Calculated properties

When LiSrAlF6 [P-31c] is calculated with r2SCAN+rVV10, the bulk modulus is 68 GPa.
We ran r2SCAN on Hf2NiAl8 [P4/mmm] and found that its bulk modulus is 117 GPa.
We ran r2SCAN on Cu3(PO4)2 (copper(II) phosphate) [P-1] and found that its bulk modulus is 76 GPa.
When I2La2P [P-3m1] is calculated with r2SCAN+D4, the bulk modulus is 24 GPa.
When PtTaTe5 [Cmcm] is calculated with r2SCAN+D4, the bulk modulus is 35 GPa.
We ran r2SCAN on Al3Co4Ta [I4/mmm] and found that its bulk modulus is 198 GPa.
When Fe13Zn3 [Pm-3m] is calculated with r2SCAN, the bulk modulus is 164 GPa.
We ran r2SCAN on GdNiZn [Pnma] and found that its bulk modulus is 90 GPa.
When Hf2SnSb3 [Pmn21] is calculated with r2SCAN+rVV10, the bulk modulus is 97 GPa.
We ran r2SCAN+rVV10 on Ba2LiNa6 [C2/m] and found that its bulk modulus is 9 GPa.
When Ag18Bi5PdSe18 [P1] is calculated with r2SCAN+rVV10, the bulk modulus is 39 GPa.
When CoTe2O5 [Pnma] is calculated with r2SCAN+U, the bulk modulus is 52 GPa.
We ran r2SCAN+rVV10 on ordered Hg0.5Cd0.5S [P3m1] and found that its bulk modulus is 62 GPa.
We ran r2SCAN+rVV10 on AlC2Nb4 [Cmcm] and found that its bulk modulus is 219 GPa.
We ran r2SCAN on LaMgSi2 [I41/amd] and found that its bulk modulus is 75 GPa.
When GaRbSe3 [P21/c] is calculated with r2SCAN+rVV10, the bulk modulus is 15 GPa.
When OSc6 [P-31m] is calculated with r2SCAN+rVV10, the bulk modulus is 74 GPa.
When Bi4Ir6O19 [I23] is calculated with r2SCAN, the bulk modulus is 116 GPa.
When CaGa2P2 [P63/mmc] is calculated with r2SCAN, the bulk modulus is 71 GPa.
When AlInSe4Zn [I-4] is calculated with r2SCAN+rVV10, the bulk modulus is 42 GPa.
When Bi16Ca16FeMg7 [P1] is calculated with r2SCAN+rVV10, the bulk modulus is 34 GPa.
We ran r2SCAN on AgPSr [P63/mmc] and found that its bulk modulus is 62 GPa.
When FeMg7O16Si4 [P-1] is calculated with r2SCAN+U, the bulk modulus is 133 GPa.
We ran PBEsol on Ni3Cu2Al [P-3m1] and found that its bulk modulus is 192 GPa.